HSE06 ΔSCF on r²SCAN geometries run on 4H-SiC (P63mc), interstitial F next to interstitial O, 4H polytype, charge -1, on the C site with 4 Si at 1.88 to 1.90 Å, atom: Si with 1 O at 1.63 Å, 1 F at 1.86 Å and 3 C at 1.89 to 1.91 Å, 1.6 Å from the defect (remark: such values missed their lab check; the frozen core may make Si's shifts 10 to 20% too large) finished: Si 2p XPS chemical shift vs. the equivalent site in the defect-free crystal = -0.04 eV, Si 2p core-level binding energy shift relative to the average over Si sites in the perfect crystal = -0.02 eV
HSE06 on r²SCAN geometries run on a-Ga-Zn-O (cation ratio Ga:Zn = 2:1), O atom (bonded to 1 Ga and 2 Zn; 3.27 Å from the defect) at an O vacancy (charge +2; the missing O was bonded to 1 Ga and 2 Zn; nearest metals Ga at 1.9 Å, Zn at 2.9 Å, Ga at 2.9 Å, Zn at 3.0 Å and Zn at 3.1 Å) (remark: such values missed their lab check; a learned potential made the glass) finished: ¹⁷O QCC (C_Q) = 5.51 MHz
RPBE run on 3C-metallic silver, substitutional Hf dopant (remark: the same calculation in PBEsol missed its lab check) finished: relaxation volume = 2.0 Å^3, rate of change of formation energy with (111) in-plane biaxial tensile strain = -10 meV/%, dE_f/dε (uniaxial stress ∥ [100], tensile ε > 0) = -1 meV/%
ωB97M(2) with measured sublimation enthalpies and rev-vdW-DF2's formation energy of the solid run on the reaction Ni(iPr-dad)2(g) + 2 SiH3N(CH3)2(g) → NiSi2(s) + 4 CH3C(CH2)NH2(g) + 2 CH3NCH2(g) + 2 C2H4(g) + 2 H2(g), iPr-dad: 1,4-diisopropyl-1,4-diazabutadiene (remark: the same calculation in ωB97M-V missed its lab check) finished: ΔrH(298 K) = 3.20 eV